Computed values

[PBEsol on r²SCAN+rVV10 geometries] a shorted capacitor of polar (Pca21) Hf0.5Zr0.5O2 (001) between ZrN(110) electrodes, 8 cation planes thick, ordered alloy, rock-salt ZrN strained to fit the film, abrupt single-domain model, polarization counted from cubic fluorite (remark: the same calculation in r2SCAN+rVV10 missed its lab check; the electrode is strained by up to 6.4%; an electrode reconstructed; includes any change in the interface's bonding): change in electron Schottky barrier height on polarization reversal (P away from minus toward the electrode) = 0.24 eV
[HSE06 (relaxed in HSE06)] H interstitial in an amorphous In-Ga mixed oxide (In:Ga = 3:1 by moles of metal), 180-atom sample no. 2, Fermi level at the conduction band minimum, against ½H2 (remark: a learned potential made the glass; the activation energy is too high, to judge by measurements): ΔEf(min) + ΔEm(long-range) for charge state +1 = -0.05 eV
[transition-state theory on HSE06-D3(BJ)//r²SCAN+rVV10] otherwise H-terminated diamond(001)-(2×1) surface, reaction NH2* → NH* + H* (decomposition of an adsorbed fragment; the group's H moves to a surface C atom that is bonded to its site) at the two atoms of one dimer (C-NH2 and bare C), 1.01 nm² cell (remark: r2SCAN+rVV10 missed its lab check on barriers): log₁₀ of the first-order rate constant for crossing the barrier from the start of the path, in s⁻¹, at 700 °C = 5.4, log₁₀ of the first-order rate constant for crossing the barrier from the start of the path, in s⁻¹, at 900 °C = 6.7, log₁₀ of the first-order rate constant for crossing the barrier from the start of the path, in s⁻¹, at 1100 °C = 7.7
[hybrid DFT (HSE06)] AlN, defect pair of substitutional germanium on the aluminum site and substitutional calcium on the aluminum site, charge +1, spin 1/2, about C1 symmetry: N↑ − N↓ summed over all Al atoms = 0.00 electrons, N↑ − N↓ summed over all Ca atoms = 0.05 electrons, N↑ − N↓ summed over all Ge atoms = 0.00 electrons, N↑ − N↓ summed over all N atoms = 0.95 electrons
[LC-ωPBE-D3(BJ)/SMD//B3LYP-D4] cleavage of the Sc–N bond by aqueous OH⁻ in the ScF2(H2O)-NHSc(OH)2(H2O) cluster model of ScN, 3 further explicit waters, etchant at 1 mol/L, hydrolysis (remark: this method missed its lab check; the metal has fewer neighbors than in many solids, so may react far more easily than its film; the metal may hold too few waters; ωB97M-V's barriers on metals are below measured ones; forms with a further bridge, which can be much lower, were left out): Gibbs free energy of activation ΔG‡ at 25 °C for the greatest climb from the reactants or any previously reached minimum = 46.6 kJ/mol, log10 of the per-bond transition state theory rate in s⁻¹ at 25 °C in 1 M etchant = 4.6
[r²SCAN+rVV10] single Y atom adsorbed on Pd(100) (remark: this method missed its lab check on metal adatoms; the slab's magnetism may be an artefact): adatom adsorption energy E_ads (gas-phase atom as zero, negative if bound) = -7.249 eV
[r²SCAN+rVV10] (1-102)-oriented α-Al2O3 with a hydroxylated surface (4.1 terminal and 4.1 bridging OH sites/nm²), gain peak (mostly the O-H stretch of weakly hydrogen-bonded OH bonded to Al) in the infrared difference spectrum (after less before, reacting groups only, field normal to the surface, 20 cm-1 line width) of the step O-H* + HfCl4 → O-HfCl3* + HCl, 1.2 nm² cell (remark: such values missed their lab check in r2SCAN+rVV10; the product may have lower forms): harmonic normal-mode frequency = 3833 cm-1
[DFT (r2SCAN)] amorphous In-Ga oxide (In:Ga = 1:5), O atom (bonded to 3 Ga; 3.91 Å from the defect) at an O vacancy (charge +2; the missing O was bonded to 1 In and 2 Ga; nearest metals Ga at 2.2 Å, Ga at 2.4 Å, Ga at 2.8 Å, Ga at 2.8 Å and In at 2.9 Å) (remark: such values missed their lab check; a learned potential made the glass; the sign means little, as η is near 1): C_Q (e²qQ/h) of ¹⁷O = 4.84 MHz, electric field gradient asymmetry parameter = 0.91
[RPBE//rev-vdW-DF2] CH3CCHCCH3 on Al/Cu-terminated θ-CuAl2(101) (remark: the same calculation in rev-vdW-DF2 missed its lab check; the surface itself rearranges): ΔE_form (ref. CH4(g) and H2(g)) = 6.39 eV
[DFT (r2SCAN)] AlTi [#123], L10 structure, in compression along [110], other stresses relaxed: [001] lateral strain at a longitudinal compressive strain of 12% = 5.4 %
[DD-PBE0 on HSE06 geometries] hafnon (HfO4Si), defect pair of substitutional lanthanum on the hafnium site and substitutional lanthanum on the hafnium site, charge 0, spin 1, about C1 symmetry, nucleus: La with 8 O at 2.26 to 2.48 Å, part of the defect, 4.83 Å from the atom with the most spin (remark: the defect's images may have set the spin's place): atomic spin population (Voronoi partitioning) = 0.011 electrons
[r²SCAN ΔSCF on r²SCAN+rVV10 geometries] (111)-oriented bixbyite In2O3 with a bare surface, surface O atom (bonded to Mo of the adsorbate; 3.4 Å above the adsorbate-free surface's top heavy atom) beside reacted MoF6 (split into F5MoO (with O from the slab, on In) and F (on In)), coverage 0.56 per nm² (remark: its lab check passed, but had no case like this; other products may be lower; less sure, as electrons probably drifted into a level that the hole pulls down): O 1s BE (vs. E_vac of the adsorbate-free surface, one-point calibration to experiment) = 537.37 eV, ΔEB(O 1s) relative to the substrate line = 2.43 eV, final-state relaxation term in BE(O 1s) − BE(substrate O 1s) = 0.08 eV
[r²SCAN on HSE06 geometries] rutile TiO2 [P42/mnm], Co on Ti's site, charge -2, spin 3/2, about D2h symmetry, nucleus: O with 2 Ti at 1.87 to 1.88 Å and 1 Co at 2.05 Å, 2.05 Å from the atom with the most spin, mean of 2 alike (remark: in a test radical the isotropic part was over 25% off the all-electron value): ¹⁷O isotropic hyperfine coupling constant = -14.1 MHz, ¹⁷O anisotropic HFCC A_aniso (A∥ = A_iso + 2A_aniso) = -1.33 MHz
[r²SCAN on r²SCAN+rVV10 geometries] amorphous-phase InGaZnO4, reaction In-O + NH3 → In-NH2 + H-O of one molecule with one In-O bond, at one 2.13 Å bond picked as typical, with the attacked In bonded to 5 O, and the leaving O to 1 Ga, 2 Zn and 1 In at angles of 110°, 114° and 116° to the bond (remark: barely checked against measurements; a learned potential made the glass; other bonds change too; probably about 0.2 eV too low, to judge by coupled cluster on molecules; the search is unsure in glasses with a metal; includes the molecule's move from another atom, where it may react more easily): ΔE‡ relative to the molecule's lowest minimum beside the bond = 2.04 eV
[rev-vdW-DF2] dissociation step *Zn(C2H5)2 → *Zn(C2H5) + *C2H5 on the (110) facet of W (remark: it probably has a faster way to split): breaking Zn-C bond distance at the TS = 2.71 Å, modulus of the imaginary harmonic frequency of the transition structure on a rigid slab = 34 cm-1, net Bader charge of the adsorbate at the transition state = -0.41 e, ZPE correction to the forward barrier = -0.01 eV
[hybrid DFT (HSE06)] cubic Y2O3 [Ia-3], Zr on Y's site next to interstitial O, charge 0, spin 1/2, on the Y site with 6 O at a mean 2.28 Å, about C1 symmetry, nucleus: O with 1 Zr at 2.12 Å, 1 O at 2.17 Å and 3 Y at 2.30 to 2.52 Å, part of the defect and with the most spin (remark: this charge is never the stable one): ¹⁷O isotropic hyperfine coupling constant = -53.7 MHz, ¹⁷O anisotropic HFCC A_aniso (A∥ = A_iso + 2A_aniso) = -95.1 MHz, quadrupolar coupling constant χ of oxygen-17 = -10.7 MHz, asymmetry parameter η = 0.09, atomic spin population (Voronoi partitioning) = 0.605 electrons, integrated s spin density inside the atomic PAW sphere = 0.011 electrons